First-principles data

polar o-HfO2 with 12.5% of the cations replaced by Ti, (001) film, biaxial strain ε = +2%, one quasi-random cation arrangement in a Hf28Ti4O64 cell; r2SCAN+rVV10 (remark: not checked against measurements); orientationally averaged static dielectric constant, clamped cell 31.2; clamped out-of-plane dielectric constant of the film (static) 33.7; direction-averaged optical permittivity 4.94; κ along the long axis a (static, fixed strain) 22.8; ε_22^S (static) 37.2; clamped static relative permittivity along the polar axis c 33.7
P42/nmc tetragonal Hf0.5Zr0.5O2, Ba on 3.12% of cation sites, compensating O vacancies on 1.56% of O sites, -3% biaxial strain relative to the polar phase's (111) plane, lowest-energy orientation for this phase, one Zr16Hf15BaO63 SQS cell; r²SCAN (remark: the same calculation in r2SCAN+rVV10 missed its lab check; the tetragonal cell is distorted, and is tetragonal only on average); orientationally averaged static dielectric constant, clamped cell 31.4; static κ normal to the film at fixed strain, fourfold axis about 55° off the film normal 39.7; lowest principal static κ at fixed strain 17.5; intermediate principal clamped static permittivity ε^S 29.4; largest principal static dielectric constant at fixed strain 47.4